Computed values

| compound | symmetry | system | theory | remark | common logarithm of the diffusion constant in m² s⁻¹ at 100 °C | common logarithm of the diffusion constant in m² s⁻¹ at 400 °C | common logarithm of the diffusion constant in m² s⁻¹ at 800 °C | effective activation energy of diffusivity, −k_B d(ln D)/d(1/T), at 400 °C [eV] | log10 of the diffusion pre-exponential factor D_0 (m²/s) at 400 °C |
|---|---|---|---|---|---|---|---|---|---|
| WC | P-6m2 | S migration by the interstitial mechanism, at rest S takes a site of C and pushes that atom out, in the slowest direction, along [001] | PBEsol + harmonic transition-state theory on rescaled r2SCAN geometries and vibrations | not checked against measurements; the small cell strains the saddle, raising its energy; a lower path may have been missed; most of the impurity would be trapped at vacancies, so a measured diffusivity would be lower | -74.9 | -44.7 | -30.7 | 5.02 | -7.1 |
| RuO2 | P4_2/mnm, No. 136 | C_i diffusion, in the (001) plane, where transport is slowest | RPBE + harmonic transition-state theory on rescaled r2SCAN geometries and vibrations | not checked against measurements; run without spin, though r2SCAN would give the crystal moments; one hop wasn't confirmed by a DFT saddle, so a barrier may be higher; most of the impurity would be trapped at vacancies, so a measured diffusivity would be lower | -20.8 | -14.5 | -11.6 | 1.04 | -6.7 |
| Ru2Al3 | I4/mmm, No. 139 | S_i diffusion, along [001], the slowest diffusion direction | r2SCAN+rVV10 + harmonic transition-state theory on rescaled r2SCAN geometries and vibrations | not checked against measurements; most of the impurity would be trapped at vacancies, so a measured diffusivity would be lower | -47.5 | -28.7 | -20.1 | 3.11 | -5.5 |
| TiAlN2 | I41/amd | Br migration by the interstitial mechanism, at rest Br takes a site of N and pushes that atom out, in the slowest direction, along [001] | RPBE + harmonic transition-state theory on rescaled r2SCAN geometries and vibrations | not checked against measurements; the small cell strains the interstitial, raising its energy; the small cell strains the saddle, raising its energy; one saddle of the network is mostly a move of host atoms, with an assumed prefactor; a lower path may have been missed; most of the impurity would be trapped at vacancies, so a measured diffusivity would be lower | -62.4 | -37.5 | -26.0 | 4.13 | -6.6 |